Relaxed structures from a DFT study of Na on Zn's site at the threading screw (c-type) dislocation in ZnO (P63mc)

They can include metastable forms and reference structures, such as a clean host or a free molecule. Learned potentials proposed many of the starting structures, and made any amorphous part.

The host after the guest has left (336 O and 336 Zn atoms), relaxed in r2SCAN:
672
Lattice="17.7143 -19.567 2.6031 20.9673 19.567 -2.603 0 0 10.4225" pbc="T T T"
O 27.649 12.109 -1.475
O 18.041 12.116 -1.395
O 16.468 14.895 -1.42
O 21.231 12.128 -1.259
O 24.447 12.121 -1.285
O 19.621 14.962 -1.165
Zn 14.753 10.251 -1.05
O 22.841 14.946 -1.1
Zn 27.703 10.227 -0.896
Zn 16.38 13.012 -0.864
Zn 26.101 7.418 -0.754
Zn 16.393 7.488 -0.839
Zn 18.002 10.249 -0.783
O 21.219 17.763 -0.847
Zn 19.61 7.446 -0.651
Zn 21.228 10.249 -0.665
Zn 24.471 10.237 -0.702
Zn 26.09 13.035 -0.693
Zn 17.991 4.658 -0.56
Zn 22.855 7.445 -0.619
Zn 22.847 13.041 -0.59
Zn 19.607 13.06 -0.647
Zn 17.979 15.86 -0.561
Zn 24.491 4.644 -0.497
Zn 21.234 4.66 -0.453
Zn 21.224 15.839 -0.41
Zn 19.625 1.884 -0.211
Zn 22.865 1.878 -0.194
O 5.126 4.653 -0.106
O 32.332 1.931 0.05
Zn 17.941 -0.889 0.12
Zn 21.203 -0.897 0.12
Zn 1.873 0.901 0.089
Zn 5.111 0.89 0.099
Zn 37.304 0.904 0.113
O 8.302 4.774 0.096
Zn 14.599 -0.885 0.203
Zn 24.452 -0.888 0.169
Zn 8.309 0.846 0.2
Zn 33.99 0.963 0.213
O 9.767 2.125 0.183
O 34.032 4.677 0.189
Zn 27.675 -0.852 0.327
O 9.989 7.459 0.433
Zn 16.342 -3.662 0.536
Zn 6.724 3.664 0.507
O 11.453 -4.649 0.631
Zn 26.027 -3.672 0.598
O 11.646 4.647 0.617
O 11.593 10.262 0.583
O 30.954 -4.627 0.73
O 30.761 4.638 0.72
Zn 11.539 1.537 0.764
O 13.212 7.467 0.801
Zn 13.127 -3.59 0.873
Zn 32.486 3.645 0.925
Zn 9.826 3.92 0.936
Zn 8.277 6.576 0.868
O 29.231 7.442 0.937
O 14.806 10.276 0.93
Zn 27.613 -6.546 0.964
Zn 29.16 -3.838 1.028
O 8.277 -4.621 1.102
O 32.706 -1.917 1.089
Zn 30.847 -1.611 1.126
O 13.445 1.996 1.096
O 16.424 7.471 1.14
O 27.628 10.239 1.082
O 16.404 13.102 1.115
O 9.953 -1.719 1.212
O 27.617 4.609 1.205
O 14.832 4.698 1.155
Zn 11.536 6.524 1.232
O 26.026 7.434 1.222
O 18.019 10.28 1.195
Zn 11.56 -6.504 1.256
O 19.612 7.439 1.328
O 21.219 10.268 1.315
O 24.428 10.267 1.277
O 19.616 13.1 1.333
O 26.037 13.086 1.288
Zn 9.946 -9.336 1.396
Zn 30.858 -6.513 1.353
O 5.098 -4.623 1.413
O 29.211 1.714 1.392
O 17.993 4.612 1.42
Zn 30.91 6.483 1.371
O 22.825 7.441 1.361
Zn 13.136 9.338 1.4
O 22.826 13.084 1.389
O 18.004 15.921 1.421
Zn 9.969 -3.697 1.52
O 21.213 4.619 1.528
O 24.439 4.613 1.486
Zn 8.347 -6.52 1.627
O 6.709 -1.816 1.588
Zn 29.3 9.304 1.557
Zn 14.741 12.14 1.555
O 21.222 15.893 1.569
Zn 32.522 -3.809 1.671
O 3.493 -1.813 1.742
O 35.689 -1.766 1.659
O 16.353 1.772 1.683
O 26.039 1.801 1.704
Zn 29.308 3.709 1.683
Zn 13.145 3.827 1.671
Zn 27.691 6.504 1.741
Zn 14.753 6.588 1.671
Zn 16.366 9.35 1.718
O 19.589 1.808 1.771
O 22.826 1.81 1.791
Zn 26.062 9.304 1.822
Zn 17.975 12.14 1.84
Zn 27.663 12.076 1.764
Zn 16.341 14.946 1.818
Zn 17.972 6.521 1.921
Zn 19.595 9.324 1.905
Zn 22.833 9.324 1.945
Zn 24.451 12.119 1.946
Zn 6.755 -3.747 2.014
Zn 16.334 3.724 2.013
Zn 21.214 6.526 2.032
Zn 24.455 6.522 1.983
Zn 21.208 12.125 1.972
O 17.926 -0.99 2.104
O 21.203 -0.978 2.103
O 1.879 0.98 2.073
O 5.137 0.981 2.087
O 37.301 0.998 2.099
Zn 26.093 3.743 2.109
Zn 19.582 14.929 2.07
Zn 22.831 14.909 2.132
Zn 3.504 -3.738 2.176
O 14.563 -1.046 2.237
O 24.473 -0.984 2.155
O 8.356 1.009 2.2
O 33.987 1.089 2.24
Zn 19.583 3.736 2.202
Zn 22.834 3.737 2.225
O 27.745 -1.032 2.318
Zn 8.259 -0.929 2.286
Zn 34.044 -0.889 2.283
Zn 11.061 -0.648 2.268
Zn 14.63 0.96 2.304
O 19.588 -14.912 2.435
O 22.83 -3.75 2.412
O 19.574 -3.75 2.384
Zn 5.118 -0.96 2.445
Zn 30.437 0.667 2.357
Zn 27.592 0.932 2.435
Zn 21.21 17.693 2.382
O 16.324 -14.906 2.521
O 16.32 -3.752 2.515
Zn 1.877 -0.95 2.484
Zn 37.308 -0.94 2.464
Zn 17.959 0.949 2.476
Zn 21.203 0.953 2.518
Zn 24.437 0.96 2.521
O 6.752 3.754 2.498
O 17.962 -12.127 2.631
O 21.209 -12.118 2.606
O 19.585 -9.323 2.647
O 17.962 -6.527 2.621
O 21.202 -6.525 2.571
O 26.078 -3.757 2.581
O 24.424 -12.078 2.731
O 22.818 -9.306 2.685
O 24.452 -6.531 2.679
O 11.544 1.116 2.706
O 14.714 -12.109 2.813
O 16.348 -9.336 2.76
O 14.72 -6.573 2.827
Zn 19.565 -1.827 2.819
Zn 22.82 -1.827 2.846
Zn 3.502 1.827 2.805
O 8.345 6.564 2.844
O 26.071 -9.33 2.876
O 27.681 -6.549 2.94
O 13.076 -3.797 2.861
Zn 16.292 -1.806 2.868
Zn 6.719 1.823 2.921
Zn 35.71 1.844 2.897
O 9.95 3.847 2.888
O 32.472 3.919 2.891
Zn 17.967 -15.879 3.002
Zn 21.204 -15.888 2.992
O 13.093 -9.322 3.026
O 29.284 -3.781 2.993
Zn 26.052 -1.826 2.981
O 30.892 -1.073 2.982
O 9.98 9.311 3.033
O 11.455 -12.122 3.136
Zn 17.969 -4.622 3.135
Zn 21.192 -4.623 3.083
Zn 5.1 4.63 3.116
Zn 14.73 -15.878 3.159
Zn 19.591 -13.084 3.183
Zn 22.807 -13.085 3.236
Zn 19.59 -7.444 3.24
O 11.485 -6.51 3.236
Zn 24.414 -4.628 3.185
Zn 9.819 1.916 3.226
O 11.598 6.493 3.215
Zn 16.363 -13.082 3.281
Zn 17.988 -10.275 3.305
Zn 21.198 -10.264 3.273
Zn 22.8 -7.43 3.274
O 30.918 -6.487 3.332
Zn 14.772 -4.675 3.33
O 30.843 6.514 3.349
Zn 24.397 -10.233 3.398
O 9.875 -9.316 3.374
Zn 16.388 -7.461 3.359
Zn 13.192 -1.936 3.424
Zn 32.662 2.047 3.368
Zn 8.252 4.677 3.402
Zn 34.172 4.72 3.411
O 13.201 9.287 3.38
Zn 13.143 -13.068 3.533
Zn 14.764 -10.259 3.489
Zn 26.009 -7.455 3.461
Zn 27.586 -4.667 3.478
O 9.764 -3.839 3.49
Zn 29.158 -1.886 3.468
O 29.242 9.312 3.538
O 14.816 12.093 3.535
O 8.246 -6.551 3.607
O 32.516 -3.618 3.64
O 13.141 3.583 3.64
O 29.091 3.883 3.634
O 14.787 6.457 3.646
Zn 27.637 -10.241 3.657
Zn 13.161 -7.457 3.656
O 27.595 6.565 3.721
Zn 9.92 7.439 3.651
O 16.41 9.283 3.696
O 27.627 12.106 3.743
Zn 11.546 -10.274 3.806
Zn 29.242 -7.433 3.777
Zn 11.542 -4.627 3.829
O 26.015 9.327 3.801
Zn 11.53 10.239 3.819
O 18.031 12.102 3.818
O 16.448 14.894 3.796
Zn 30.832 -4.621 3.94
O 30.76 1.68 3.868
Zn 11.474 4.636 3.871
Zn 30.912 4.61 3.922
O 18.002 6.464 3.9
O 19.621 9.289 3.883
O 22.824 9.308 3.925
O 24.434 12.144 3.925
Zn 9.946 -7.463 4.024
O 6.678 -3.65 4.004
O 11.345 -1.377 3.983
O 16.374 3.647 3.992
O 21.215 6.482 4.01
O 24.418 6.485 3.965
O 21.224 12.13 3.953
O 26.021 3.666 4.098
Zn 13.12 7.434 4.051
O 19.614 14.955 4.052
O 22.837 14.958 4.113
O 3.467 -3.676 4.156
O 19.594 3.678 4.18
O 22.812 3.676 4.205
Zn 29.308 7.441 4.155
Zn 14.748 10.229 4.163
O 8.181 -0.793 4.267
O 34.091 -0.8 4.285
O 14.615 0.843 4.303
Zn 14.687 4.607 4.347
Zn 27.685 10.227 4.325
Zn 16.37 13.011 4.339
Zn 8.271 -4.767 4.384
Zn 9.557 -2.146 4.362
Zn 32.379 -1.767 4.362
O 5.063 -0.877 4.425
O 37.319 -0.879 4.443
O 27.593 0.842 4.412
Zn 12.77 1.724 4.361
Zn 16.349 7.429 4.368
Zn 17.981 10.232 4.425
O 21.217 17.766 4.365
O 1.861 -0.887 4.463
O 17.942 0.894 4.453
O 21.196 0.899 4.497
O 24.422 0.887 4.501
Zn 27.604 4.787 4.511
Zn 26.038 7.487 4.472
Zn 21.21 10.251 4.548
Zn 24.442 10.268 4.515
Zn 26.08 13.053 4.521
Zn 5.101 -4.658 4.639
Zn 28.985 2.196 4.565
Zn 19.584 7.439 4.558
Zn 22.824 7.456 4.594
Zn 19.594 13.052 4.565
Zn 22.832 13.054 4.625
Zn 17.94 4.639 4.654
Zn 24.434 4.664 4.712
Zn 17.963 15.846 4.651
O 19.596 -1.869 4.8
O 22.854 -1.873 4.827
O 3.537 1.879 4.787
Zn 16.244 1.856 4.813
Zn 21.198 4.659 4.758
Zn 21.215 15.843 4.801
Zn 6.677 -1.874 4.91
O 16.351 -1.871 4.857
Zn 35.657 -1.856 4.858
O 6.828 1.864 4.905
O 35.755 1.9 4.878
O 17.968 -15.804 4.984
O 21.218 -15.816 4.973
Zn 3.473 -1.881 4.981
O 26.138 -1.866 4.964
Zn 19.558 1.879 4.994
Zn 22.809 1.885 5.032
Zn 26.025 1.898 4.993
O 14.72 -15.781 5.141
O 17.966 -4.642 5.115
O 21.218 -4.645 5.063
O 5.16 4.648 5.099
O 19.6 -13.032 5.162
O 22.835 -13.03 5.217
O 19.596 -7.438 5.219
O 24.478 -4.645 5.166
O 10.155 1.885 5.157
O 16.354 -13.019 5.261
O 17.987 -10.248 5.283
O 21.217 -10.234 5.252
O 16.382 -7.474 5.336
O 22.839 -7.43 5.253
O 14.788 -4.767 5.31
Zn 17.978 -0.885 5.326
Zn 21.217 -0.893 5.331
Zn 1.907 0.903 5.305
Zn 5.16 0.892 5.317
Zn 37.367 0.892 5.336
O 32.78 2.168 5.339
Zn 17.974 -17.729 5.413
O 24.446 -10.228 5.375
O 26.071 -7.463 5.438
O 13.323 -2.121 5.399
O 29.39 -1.947 5.432
Zn 24.463 -0.888 5.379
Zn 14.777 -0.842 5.417
Zn 8.502 0.886 5.405
Zn 34.191 0.866 5.443
O 8.414 4.654 5.372
O 34.138 4.789 5.389
O 13.125 -12.955 5.506
O 14.736 -10.21 5.468
O 27.697 -4.693 5.452
Zn 27.725 -0.834 5.539
O 13.098 -7.449 5.64
Zn 19.596 -3.671 5.618
Zn 22.826 -3.676 5.645
O 10.007 7.45 5.631
Zn 19.597 -14.937 5.668
Zn 16.362 -3.659 5.726
Zn 6.747 3.663 5.739
Zn 16.378 -14.928 5.759
Zn 21.204 -12.117 5.839
O 11.491 -10.247 5.786
O 29.315 -7.472 5.758
Zn 17.993 -6.474 5.848
Zn 21.206 -6.476 5.806
O 11.442 -4.64 5.827
Zn 26.052 -3.657 5.819
Zn 31.133 1.202 5.76
O 11.638 4.647 5.844
O 11.597 10.258 5.798
Zn 17.998 -12.13 5.866
Zn 19.601 -9.297 5.88
Zn 22.806 -9.286 5.923
Zn 24.43 -6.477 5.912
O 30.947 -4.693 5.921
O 30.822 4.662 5.918
Zn 14.796 -12.091 6.043
Zn 24.395 -12.101 5.979
Zn 16.406 -9.324 5.997
O 9.874 -7.458 6.008
Zn 11.55 -1.539 5.979
O 13.203 7.449 6.027
Zn 26.027 -9.318 6.111
Zn 14.809 -6.574 6.077
Zn 13.261 -3.919 6.15
Zn 9.963 3.586 6.082
Zn 8.334 6.494 6.064
O 29.234 7.465 6.141
O 14.806 10.266 6.142
Zn 27.634 -6.529 6.173
Zn 29.238 -3.749 6.214
Zn 32.612 3.878 6.215
Zn 13.161 -9.323 6.255
O 9.645 -1.991 6.306
O 14.813 4.617 6.32
O 16.41 7.446 6.345
O 27.643 10.279 6.304
O 16.414 13.082 6.321
Zn 11.557 -12.128 6.374
Zn 11.549 -6.522 6.439
O 8.254 -4.692 6.36
O 32.601 -1.928 6.396
Zn 30.868 -1.023 6.447
O 13.137 1.717 6.431
O 18.018 10.265 6.403
O 29.301 1.878 6.486
O 27.668 4.641 6.484
Zn 11.524 6.497 6.471
O 19.616 7.438 6.538
O 26.037 7.452 6.451
O 21.224 10.269 6.527
O 24.434 10.276 6.494
O 19.619 13.099 6.546
O 26.051 13.102 6.5
Zn 9.95 -9.332 6.605
Zn 30.85 -6.543 6.572
O 5.093 -4.605 6.62
O 17.997 4.619 6.638
Zn 30.916 6.521 6.553
O 22.833 7.442 6.574
Zn 13.139 9.322 6.612
O 22.834 13.088 6.603
O 18.008 15.934 6.639
Zn 13.12 3.693 6.737
O 21.229 4.618 6.74
O 24.46 4.609 6.693
Zn 32.461 -3.808 6.833
O 35.701 -1.79 6.847
O 16.386 1.816 6.811
Zn 14.742 6.513 6.844
Zn 29.308 9.327 6.769
Zn 14.746 12.13 6.761
O 21.233 15.895 6.78
Zn 8.334 -6.583 6.877
Zn 9.94 -3.825 6.879
O 6.734 -1.766 6.884
Zn 16.363 9.326 6.92
O 3.495 -1.801 6.963
O 19.609 1.814 6.976
O 22.866 1.809 7.012
O 26.146 1.778 6.964
Zn 29.384 3.762 6.968
Zn 27.706 6.549 6.988
Zn 26.076 9.333 7.042
Zn 17.985 12.123 7.049
Zn 16.368 14.915 7.02
Zn 17.973 6.528 7.131
Zn 19.6 9.322 7.116
Zn 6.752 -3.72 7.215
Zn 16.337 3.746 7.236
Zn 21.22 6.527 7.243
Zn 24.464 6.521 7.197
Zn 22.84 9.326 7.157
Zn 21.216 12.128 7.184
Zn 24.467 12.132 7.158
O 17.959 -0.977 7.315
O 21.22 -0.972 7.313
O 1.889 0.986 7.288
O 5.165 0.998 7.301
O 37.3 0.993 7.321
Zn 26.116 3.731 7.316
Zn 19.59 14.933 7.275
Zn 22.848 14.917 7.341
O 18.001 -17.678 7.394
Zn 3.501 -3.728 7.395
O 14.734 -1.008 7.419
O 24.478 -0.979 7.36
O 34.028 0.999 7.442
O 8.53 1.053 7.439
Zn 19.594 3.741 7.407
Zn 22.852 3.738 7.443
Zn 8.453 -0.955 7.507
O 27.756 -0.981 7.523
Zn 34.033 -0.955 7.457
Zn 12.033 0.641 7.486
Zn 14.834 0.928 7.505
O 19.61 -14.911 7.648
O 19.592 -3.743 7.599
O 22.841 -3.747 7.624
Zn 27.89 1.022 7.62
Zn 21.233 17.697 7.592
O 16.354 -14.899 7.739
O 16.339 -3.749 7.717
Zn 1.872 -0.944 7.699
Zn 5.124 -0.943 7.672
Zn 37.296 -0.947 7.677
Zn 17.977 0.964 7.672
Zn 21.229 0.96 7.724
Zn 24.508 0.965 7.731
O 6.766 3.758 7.718
O 17.982 -12.123 7.845
O 21.23 -12.123 7.818
O 17.976 -6.527 7.83
O 21.215 -6.529 7.785
O 26.091 -3.732 7.799
O 19.599 -9.325 7.859
O 22.839 -9.32 7.9
O 24.462 -6.527 7.891
O 11.544 -1.119 7.925
O 14.757 -12.063 8.021
O 24.469 -12.12 7.955
O 16.369 -9.321 7.975
Zn 19.591 -1.82 8.037
Zn 3.52 1.835 8.011
O 8.362 6.575 8.038
O 26.082 -9.33 8.089
O 14.744 -6.559 8.055
O 13.138 -3.846 8.102
Zn 16.371 -1.819 8.142
Zn 22.835 -1.822 8.06
Zn 6.797 1.81 8.069
Zn 35.68 1.808 8.136
O 10.012 3.801 8.07
Zn 17.99 -15.878 8.219
Zn 21.228 -15.885 8.204
O 13.104 -9.304 8.237
O 27.695 -6.537 8.151
O 29.328 -3.727 8.2
Zn 26.073 -1.787 8.177
O 32.424 3.693 8.163
Zn 17.99 -4.624 8.337
Zn 21.208 -4.626 8.295
Zn 5.112 4.624 8.337
Zn 14.756 -15.887 8.363
Zn 19.607 -13.084 8.398
O 11.482 -12.09 8.36
O 11.486 -6.49 8.423
Zn 24.431 -4.62 8.392
Zn 13.27 -1.917 8.447
Zn 16.379 -13.076 8.494
Zn 22.826 -13.092 8.453
Zn 18.001 -10.274 8.522
Zn 21.211 -10.268 8.486
Zn 19.602 -7.446 8.452
Zn 22.816 -7.438 8.484
Zn 32.485 1.737 8.503
Zn 8.313 4.674 8.538
O 30.84 6.441 8.541
O 11.598 6.511 8.451
Zn 24.421 -10.261 8.605
O 9.88 -9.286 8.587
Zn 16.411 -7.456 8.588
O 30.919 -6.485 8.557
Zn 14.835 -4.676 8.616
Zn 27.621 -4.642 8.647
Zn 29.146 -1.83 8.609
O 30.942 -0.876 8.568
Zn 9.898 1.937 8.631
Zn 34.121 4.609 8.64
O 13.204 9.315 8.591
Zn 14.782 -10.225 8.711
Zn 26.022 -7.451 8.666
O 30.792 0.61 8.692
O 13.325 3.842 8.706
O 29.25 9.275 8.749
O 14.819 12.118 8.742
Zn 13.194 -12.985 8.769
O 32.531 -3.663 8.834
O 9.944 -3.584 8.848
O 14.84 6.552 8.825
Zn 27.642 -10.257 8.869
Zn 13.164 -7.437 8.858
O 8.297 -6.457 8.852
Zn 9.92 7.449 8.872
O 16.425 9.326 8.9
Zn 11.552 -10.239 9.021
Zn 29.243 -7.438 8.992
O 29.281 3.488 8.959
Zn 11.545 4.623 9.042
O 27.663 6.43 8.962
O 26.047 9.28 9.018
Zn 11.532 10.257 9.026
Zn 11.611 -4.638 9.081
O 18.021 6.481 9.113
O 19.632 9.295 9.095
O 22.838 9.299 9.135
Zn 30.834 -4.618 9.159
O 6.713 -3.644 9.194
O 11.748 1.384 9.194
O 16.414 3.653 9.226
Zn 30.946 4.571 9.173
O 21.235 6.483 9.221
O 24.444 6.467 9.173
Zn 13.138 7.456 9.241
Zn 9.965 -7.436 9.258
O 26.058 3.638 9.291
O 3.492 -3.675 9.373
O 19.629 3.679 9.387
O 22.847 3.677 9.421
Zn 29.329 7.409 9.385
Zn 32.603 -1.858 9.525
O 8.469 -0.836 9.507
O 34.167 -0.753 9.486
O 14.915 0.795 9.486
Zn 6.737 -7.433 9.574
Zn 8.396 -4.61 9.552
Zn 10.305 -1.726 9.565
O 5.147 -0.888 9.649
O 27.733 0.805 9.628
Zn 13.537 2.146 9.575
Zn 14.818 4.766 9.602
O 1.893 -0.893 9.678
O 37.343 -0.874 9.657
O 18.035 0.882 9.652
O 21.244 0.893 9.703
O 24.479 0.88 9.71
Zn 27.76 4.579 9.656
Zn 29.51 1.697 9.847
Zn 5.145 -4.638 9.852
Zn 6.841 -1.855 10.014
O 19.573 -1.87 10.019
O 22.843 -1.875 10.043
O 3.499 1.879 9.992
O 16.275 -1.861 10.127
Zn 35.685 -1.835 10.092
O 6.741 1.879 10.057
Zn 16.417 1.875 10.133
Zn 26.146 1.856 10.128
O 35.654 1.893 10.126
O 17.965 -15.805 10.2
O 21.223 -15.807 10.184
Zn 3.527 -1.873 10.182
O 26.114 -1.882 10.168
O 17.935 -4.642 10.32
O 21.2 -4.647 10.275
O 14.702 -15.819 10.351
O 19.59 -13.027 10.376
O 22.833 -13.034 10.431
O 19.576 -7.437 10.431
O 24.456 -4.655 10.374
O 12.95 -1.884 10.378
O 16.337 -13.029 10.474
O 17.964 -10.24 10.5
O 21.206 -10.235 10.464
O 22.825 -7.434 10.462
Zn 17.974 -17.731 10.627
O 24.44 -10.232 10.581
O 26.057 -7.471 10.644
O 16.335 -7.444 10.564
O 14.679 -4.654 10.586
O 27.66 -4.718 10.629
O 29.3 -2.01 10.589
O 13.099 -13.045 10.744
O 14.716 -10.237 10.689
O 27.696 -10.246 10.85
O 13.079 -7.454 10.838
Zn 19.575 -3.677 10.828
Zn 19.596 -14.936 10.878
Zn 22.811 -3.68 10.854
Zn 16.356 -14.942 10.959
Zn 21.201 -12.12 11.049
O 11.484 -10.271 11
O 29.318 -7.447 10.973
Zn 21.193 -6.48 11.015
Zn 17.98 -12.128 11.074
Zn 19.588 -9.299 11.091
Zn 22.8 -9.292 11.129
Zn 17.974 -6.474 11.066
Zn 24.417 -6.485 11.121
Zn 24.404 -12.11 11.176
Zn 16.375 -9.309 11.208
O 9.884 -7.458 11.234
Zn 14.766 -12.125 11.259
Zn 26.019 -9.325 11.319
Zn 14.75 -6.499 11.275
Zn 13.15 -9.32 11.469
Zn 11.542 -12.154 11.58
O 17.96 -17.682 12.608
